HSE06 hybrid DFT predicts that P substituting for S (site 8 of 8) in Cd2HgZn5S8 in Cm (12.5% P) has a calculated widest gap near the Fermi level of 1.104 eV and a calculated gap between filled and empty levels of 0.000 eV.

HISS predicts that monoclinic Au2CuTe4 in C2/m has a density of states within about 0.4 eV of the Fermi level of 0.404 states/eV per atom.

r2SCAN meta-GGA predicts that the point defect V_Hf (q = 0) (site 4 of 4) in triclinic Ti2ZrHf5N4 in P1 (36-atom supercell, elemental reference states) has a defect formation energy of 4.00 eV.

mBEEF gives orthorhombic Au2Ca2Ba (010) in Cmc21 (slab thickness = 14.6 Å) (remark: doubtful: it includes the strain energy of another functional's geometry) a surface energy of 0.45 J/m².

r2SCAN meta-GGA gives a neutral O vacancy (site 2 of 2) in CuCrO4 in C2/c (36-atom cell) a density of states within about 0.4 eV of the Fermi level of 0.190 states/eV per atom, a spin polarisation near the Fermi level of -30.39 %, a net spin moment of the cell of 3.894 μB and a largest spin moment on one atom of 0.555 μB.

r2SCAN+SOC predicts that the point defect Ir_Pt (next to 8 Cu and 4 Mo) in tetragonal Cu3Pt2Mo3 in P-4m2 (1 of 8 replaced) has a density of states within about 0.4 eV of the Fermi level of 0.613 states/eV per atom.

PET-OMat-S (machine-learned potential) gives orthorhombic Pd3Co4 (100) in Immm (slab thickness = 5.2 Å) a surface energy of 1.83 J/m².

r2SCAN meta-GGA predicts that triclinic Cd2Ag3LiGe2Se6Te2 in P1 has a volume of 27.3 Å³ per atom.

PET-OMAD-S (machine-learned potential) gives monoclinic PtK2TeSe in C2/m a shear modulus (Hill average) of 12.15 GPa, a Young's modulus (Hill average) of 31.45 GPa, a highest zone-centre vibration of the computed cell of 204.0 cm⁻¹, an energy of mixing from K2PtTe2 and K2PtSe2 in the Immm structure of 12.89 meV/atom, a Poisson's ratio (Hill average) of 0.295 and a longitudinal speed of sound in a polycrystal of 2.765 km/s.

r2SCAN+SOC gives tetragonal Ag5ZrSc4 (101) in P4/mmm (slab thickness = 9.9 Å) (remark: doubtful: it includes the strain energy of another functional's geometry) a surface energy of 1.50 J/m².

HSE06 hybrid DFT gives orthorhombic GaCo2Y2 (100) in Cmmm (slab thickness = 7.4 Å) a density of states within about 0.2 eV of the Fermi level of 0.431 states/eV per atom, a spin polarisation near the Fermi level of 17.09 % and a largest spin moment on one atom of 1.724 μB.

HSE06 hybrid DFT gives the (100) surface of SrAgZnSi2 in I-4m2 (4.3 Å film) a work function of 3.48 eV.

HSE06 hybrid DFT predicts that the point defect Bi_S (next to 3 Cd and 1 Mg) in monoclinic HgCd3Mg2S6 in Cm (1 of 18 replaced) (remark: doubtful) has a calculated widest gap near the Fermi level of 0.438 eV and a calculated gap between filled and empty levels of 0.438 eV.

GW (G0W0@r2SCAN) gives a sheet of SnZrBr6 in C2/m (1 layer) a calculated band gap of 3.98 eV.

rVV10 gives the point defect Te_Br in monoclinic WCl3Br in C2/m (1 of 6 replaced) (remark: doubtful) a net spin moment of the cell of 0.169 μB and a largest spin moment on one atom of 0.018 μB.

HSE06 hybrid DFT predicts that a neutral Al vacancy in MgInAl in I4mm (27-atom cell) has a density of states within about 0.4 eV of the Fermi level of 0.364 states/eV per atom.